First-principles data

[HISS] HfTaSi [Ima2]: calculated band gap = 0.00 eV